First-principles data

## Cd3ZnTe4 (space group Cm)
SevenNet-l3i5+D3(BJ) (machine-learned potential) results
volume: 33.1 Å³/atom

## orthorhombic Au-Al compound AuAl(001) slab (space group Pnma, #62), 6.3 Å slab
WC results
density of states within about 0.2 eV of the Fermi level: 0.334 states/eV per atom

## monoclinic Hf₃ZrO₈ (hafnium zirconium oxide) (space group P2/m, #10), neutral vacant hafnium site (site 2 of 2), 24-atom cell, μ_i = μ_i(pure element)
TPSS results
remark: doubtful: it includes the strain energy of another functional's geometry
defect formation energy: 17.35 eV

## orthorhombic InGa₂As₃ (indium gallium arsenide) (space group Imm2, #44), (100) slab, 6.1 Å slab
HSEsol results
theoretical band gap: 0.77 eV

## GeCO4 (space group Cc)
MACE-MPA-0 (machine-learned potential) results
bulk modulus: 44 GPa

## orthorhombic SnSiO₄ (space group Cmmm, #65), silicon-site boron, 1/4 substitution
DFT-PBEsol results
net spin moment of the cell: 1 μB
largest spin moment on one atom: 0.294 μB

## trigonal SnSSe (space group P3m1, #156), sulfur-site arsenic (site 2 of 2), 1/8 substitution
PET-OMat-S (machine-learned potential) results
remark: doubtful: it includes the strain energy of another functional's geometry
substitution energy: 1.55 eV

## orthorhombic MoGaAs (molybdenum gallium arsenide) (space group Fmm2, #42), +0.8% biaxial strain in the (110) plane
DFT-PBEsol results
density of states within about 0.4 eV of the Fermi level: 0.277 states/eV per atom